{"compound": "Mn-substituted 2H-WS2 (P63/mmc, 4.17% of W replaced, N_Mn = 7.7×10²⁰ cm⁻³)", "system": "layered bulk, q = 0 dopants in a periodic supercell, cell fixed at the host r2SCAN+rVV10 lattice, dopant site mm2, spin-orbit coupling not included", "method": "LAK on r2SCAN+rVV10 geometries", "remark": "not checked against measurements; another form is close in energy, and other methods may prefer it; the valence band edge is ill-defined", "ε̄_d(min) − EV of the Mn d level in the conduction band, minority spin [eV]": 1.66, "E_min − E_VBM of the minority-spin Mn d level in the conduction band [eV]": 1.06, "highest energy of the minority-spin Mn d-like states in the conduction band above the top of the valence band [eV]": 2.07, "electron filling of the minority-spin manganese d level within the conduction band [%]": 0.0, "fraction of the minority-spin Mn d conduction-band state localized on Mn [%]": 48}